Relaxed structures from a DFT study of these cases:
- bulk polar (Pca21) Hf0.5Zr0.5O2; ordered alloy, stress-free
- bulk hcp Ru; stress-free
- a shorted capacitor of polar (Pca21) Hf0.5Zr0.5O2 (111) between Ru(0001) electrodes; 6 cation planes thick, ordered alloy, hcp Ru strained to fit the film, abrupt single-domain model

They can include metastable forms, forms that only their symmetry keeps from distorting, and reference structures, such as a clean host or a free molecule. Many lattices were held, and may come from another functional. Learned potentials proposed many of the starting structures, and made any amorphous part.

A periodic stack of film and electrode (12 Hf, 7 Mo, 48 O, 35 Ru and 12 Zr atoms), relaxed in r2SCAN+rVV10 with its third lattice vector free:
114
Lattice="-3.4862 6.227 0 -7.2698 0 0 0.7791 0.4986 30.8694" pbc="T T T"
Hf -8.954 3.229 0.136
O -3.537 2.007 0.487
O -9.037 5.404 0.909
O -6.936 2.941 0.955
O -0.643 0.403 1.697
O -4.603 3.77 1.931
O -6.814 6.239 2.062
O -1.868 3.218 2.244
Hf -3.564 2.058 2.712
O -5.477 1.177 2.793
Zr -7.281 2.108 2.851
Zr -8.671 5.288 2.957
Hf -5.169 5.359 3.049
O -6.951 4.125 3.498
O -1.755 1.234 3.798
O -3.219 5.118 3.875
O -4.093 2.541 4.629
O -8.087 5.846 4.965
O -6.831 2.137 5.069
O -5.354 5.344 5.195
O -1.693 3.306 5.703
Hf -7.014 4.159 5.705
Zr -3.498 4.232 5.8
Zr -1.405 1.178 5.883
Hf -5.157 1.267 5.991
O -10.44 6.245 6.445
O -3.212 1.021 6.828
O -5.215 3.357 6.752
O -7.563 4.642 7.61
O -0.828 1.736 7.91
O -3.038 4.257 8.017
O -5.352 1.237 8.132
Hf -3.231 6.283 8.647
O -5.174 5.424 8.652
Zr -4.888 3.302 8.846
Zr -6.978 6.358 8.752
Hf -8.642 3.381 8.946
O -3.179 2.14 9.406
O -8.699 5.486 9.706
O -6.695 3.119 9.784
O -0.3 0.533 10.565
O -4.318 3.859 10.861
O -6.509 6.374 10.965
O -1.562 3.347 11.078
O -5.173 1.316 11.631
Hf -3.23 2.174 11.612
Zr -6.991 2.238 11.703
Zr -8.362 5.42 11.787
Hf -4.841 5.501 11.91
O -6.652 4.241 12.368
O -1.452 1.4 12.693
O -2.882 5.219 12.706
O -3.798 2.679 13.519
O -7.68 6.01 13.777
O -6.553 2.274 13.922
O -5.038 5.477 14.058
Hf -6.7 4.31 14.568
Zr -3.267 4.333 14.689
Hf -4.878 1.335 14.812
Zr -1.006 1.3 14.798
O -8.609 3.559 14.852
O -10.07 6.311 15.119
O -5.03 3.454 15.765
O -2.955 1.562 15.885
Mo -8.226 4.062 17.19
Mo -2.898 5.995 17.256
Mo -4.02 0.368 17.428
Mo -6.148 2.357 17.429
Mo -3.526 3.125 17.424
Mo -5.452 4.891 17.437
Mo -1.531 1.399 17.574
Ru -5.635 0.78 19.504
Ru -7.648 2.591 19.545
Ru -2.406 4.362 19.451
Ru -7.091 5.219 19.547
Ru -3.027 1.676 19.605
Ru -5.046 3.468 19.565
Ru -4.44 6.11 19.555
Ru -4.099 0.481 21.686
Ru -1.449 1.38 21.682
Ru -6.12 2.268 21.686
Ru -3.484 3.187 21.677
Ru -8.166 4.064 21.68
Ru -5.533 4.951 21.699
Ru -2.904 5.824 21.666
Ru -5.64 0.776 23.787
Ru -2.994 1.679 23.777
Ru -7.673 2.575 23.789
Ru -5.043 3.458 23.778
Ru -2.418 4.359 23.795
Ru -7.085 5.226 23.796
Ru -4.442 6.131 23.803
Ru -4.059 0.5 25.869
Ru -1.468 1.372 25.924
Ru -6.122 2.273 25.868
Ru -3.491 3.167 25.865
Ru -8.174 4.036 25.921
Ru -5.508 4.933 25.893
Ru -2.91 5.835 25.949
Ru -5.524 0.877 27.928
Ru -3.001 1.65 27.904
Ru -7.658 2.495 27.942
Ru -5.023 3.448 27.871
Ru -7.06 5.189 27.877
Ru -2.474 4.334 27.987
Ru -4.538 6.088 28.019
O -7.035 4.94 29.849
O -4.884 1.567 30.036
O -0.314 2.115 30
O -2.521 4.679 30.101
O -4.691 5.837 30.388
Zr -4.426 3.677 30.711
Hf -2.761 6.682 30.7
Zr -6.567 6.714 30.751

A periodic stack of film and electrode (12 Hf, 7 Mo, 48 O, 35 Ru and 12 Zr atoms), relaxed in r2SCAN+rVV10 with its third lattice vector free:
114
Lattice="-3.4862 6.227 0 -7.2698 0 0 1.1113 3.1376 30.8641" pbc="T T T"
Zr -5.179 3.155 0.013
Hf -8.938 3.222 0.147
O -3.369 1.99 0.49
O -9.043 5.265 0.824
O -7.041 2.97 0.892
O -0.644 0.419 1.674
O -4.584 3.715 1.969
O -6.855 6.235 2.124
O -1.873 3.204 2.262
O -5.493 1.169 2.685
Hf -3.543 2.026 2.791
Zr -7.303 2.088 2.894
Zr -8.689 5.273 2.992
Hf -5.18 5.348 3.067
O -6.945 4.101 3.47
O -1.756 1.198 3.8
O -3.24 5.119 3.859
O -4.12 2.513 4.638
O -8.093 5.844 4.923
O -6.838 2.105 5.039
O -5.367 5.314 5.189
O -1.711 3.293 5.634
Hf -7.034 4.133 5.724
Zr -3.526 4.209 5.841
Zr -1.425 1.16 5.932
Hf -5.185 1.237 6.039
O -3.171 6.219 6.43
O -5.257 3.316 6.743
O -3.239 1.007 6.814
O -7.615 4.638 7.582
O -0.808 1.752 7.863
O -3.057 4.217 7.978
O -5.369 1.206 8.153
O -5.199 5.419 8.553
Hf -3.259 6.25 8.678
Zr -7.017 6.315 8.795
Zr -4.911 3.289 8.875
Hf -1.399 3.362 8.978
O -3.166 2.105 9.377
O -8.756 5.431 9.704
O -6.722 3.145 9.771
O -3.861 6.778 10.523
O -4.263 3.917 10.759
O -6.544 6.302 10.925
O -1.572 3.335 11.106
O -5.2 1.297 11.501
Hf -3.256 2.141 11.584
Zr -7.026 2.197 11.727
Zr -8.378 5.385 11.838
Hf -4.871 5.466 11.96
O -6.601 4.213 12.367
O -1.527 1.327 12.649
O -2.924 5.357 12.735
O -3.958 2.819 13.315
O -7.657 6.051 13.724
O -6.604 2.17 13.853
O -5.036 5.496 14.13
O -1.364 3.545 14.31
Hf -6.745 4.274 14.576
Zr -3.238 4.256 14.692
Zr -4.562 7.531 14.766
Hf -8.391 7.597 14.782
O -2.751 6.331 15.329
O -2.976 1.743 15.399
O -5.057 3.382 15.467
Ru -7.301 4.93 17.445
Ru -2.13 6.637 17.375
Ru -6.605 7.61 17.427
Ru -0.579 2.339 17.475
Ru -5.231 3.221 17.49
Ru -2.552 4.055 17.533
Ru -4.653 5.828 17.5
Ru -2.124 2.532 19.535
Ru -6.789 3.463 19.538
Ru -4.151 4.337 19.537
Ru -1.536 5.235 19.539
Ru -6.2 6.109 19.51
Ru -3.571 7.015 19.512
Ru -8.24 7.88 19.465
Ru -0.577 2.259 21.623
Ru -5.221 3.137 21.614
Ru -2.611 4.039 21.619
Ru -7.262 4.937 21.629
Ru -4.646 5.825 21.619
Ru -2.025 6.728 21.62
Ru -6.702 7.593 21.619
Ru -2.134 2.554 23.729
Ru -6.765 3.448 23.73
Ru -4.153 4.332 23.715
Ru -1.554 5.212 23.718
Ru -6.174 6.116 23.722
Ru -3.57 6.989 23.728
Ru -8.229 7.89 23.729
Ru -7.273 4.977 25.83
Ru -4.073 8.479 25.816
Ru -5.187 3.156 25.889
Ru -2.623 4.051 25.895
Ru -4.647 5.819 25.926
Ru -2.035 6.704 25.903
Ru -6.696 7.599 25.892
Mo 0.443 3.536 27.806
Mo -1.58 5.129 28.012
Mo -3.467 7.064 28.008
Mo -5.612 8.66 27.961
Mo -4.163 4.359 28.136
Mo -6.196 6.084 28.069
Mo -8.307 7.902 28.068
O -6.733 7.579 29.556
O 0.017 4.761 29.655
O -2.235 7.343 29.976
O -4.529 4.318 30.316
O -4.435 8.433 30.694
Hf -2.446 9.3 30.669
Zr -2.764 3.14 30.843
